r2SCAN predicts that the (131) surface of Hf2ZrSb in Cmcm has a surface energy γ of 1.46 J/m2. r²SCAN+rVV10 gives the (301) surface of stibnite-type BiSbSe3 a surface energy γ of 0.31 J/m2.